According to r2SCAN+U, barium yttrium copper oxide (BaYCu₁₁O₈) (P222₁) has a volumetric mass density of 5.96 g cm⁻³ and a formation energy with respect to competing phases of 44 meV atom⁻¹.
At the r2SCAN+U level, HoCu₃CrTi₃O₁₂ (P2/c) shows a volumetric mass density of 6.15 g cm⁻³ and a formation energy with respect to competing phases of 7 meV atom⁻¹.
At the DFT-r2SCAN level, lanthanum yttrium oxide (La₂YO₄) (Fd3̄m) shows a volumetric mass density of 5.67 g cm⁻³, a formation energy with respect to competing phases of 215 meV atom⁻¹, an E_coh per atom of 6.69 eV per atom and a DOS(E_F) of 0.25 per eV per atom.
At the DFT-r2SCAN level, magnesium cobalt rhodium sulfide (MgCoRhS₄) (Imma) shows a volumetric mass density of 4.25 g cm⁻³, a formation energy with respect to competing phases of 54 meV atom⁻¹ and an E_coh per atom of 4.22 eV per atom.
According to DFT-PBEsol, NbAl₅ intermetallic (R32) has a volumetric mass density of 3.93 g cm⁻³, a formation energy with respect to competing phases of 47 meV atom⁻¹ and a DOS(E_F) of 0.22 per eV per atom.
At the DFT-r2SCAN level, tritungsten carbide (R3̄c) shows a volumetric mass density of 17.45 g cm⁻³, a formation energy with respect to competing phases of 164 meV atom⁻¹, an E_coh per atom of 7.80 eV per atom and a DOS(E_F) of 0.58 per eV per atom.
At the DFT-r2SCAN level, Sc₃As₂S (P6₃/mmc) shows a volumetric mass density of 4.42 g cm⁻³, a formation energy with respect to competing phases of 32 meV atom⁻¹, an E_coh per atom of 5.23 eV per atom and a DOS(E_F) of 0.33 per eV per atom.
At the DFT-r2SCAN level, PdCdAs (F-43m) shows a volumetric mass density of 8.23 g cm⁻³, a formation energy with respect to competing phases of 115 meV atom⁻¹, an E_coh per atom of 2.92 eV per atom and a DOS(E_F) of 0.39 per eV per atom.
According to DFT-r2SCAN, hafnium nickel germanide (HfNiGe) (F4̄3m) has a volumetric mass density of 10.45 g cm⁻³, a formation energy with respect to competing phases of -103 meV atom⁻¹ and an E_coh per atom of 5.77 eV per atom.
At the DFT-r2SCAN level, Zn₄B₆O₁₃ (I4̄3m) shows a volumetric mass density of 4.27 g cm⁻³, a formation energy with respect to competing phases of -39 meV atom⁻¹ and an E_coh per atom of 5.78 eV per atom.
At the DFT-r2SCAN level, PrCu₂Ga₃ intermetallic (P6/mmm) shows a volumetric mass density of 7.79 g cm⁻³, a formation energy with respect to competing phases of 45 meV atom⁻¹ and a DOS(E_F) of 0.28 per eV per atom.
At the DFT-r2SCAN level, Ba2ZrTeO6 (R3m) shows a volumetric mass density of 6.27 g cm⁻³ and an E_coh per atom of 5.60 eV per atom.